O at the coincidence interface of Cu(111) with two sheets of graphene, most stable site, one solute atom per 0.66 nm², matched at 12:13 surface cells, rotated by 16.1°, graphene strained by -1.5% and -1.5%
functional: r2SCAN+rVV10
remark: an idealized interface, with no sites tried inside the graphene
minimum O-Cu distance from the solute: 1.85 Å
minimum O-C distance from the solute: 2.47 Å
q_Bader of the O solute: -1.04 e
V_Vor(O solute): 11.7 Å³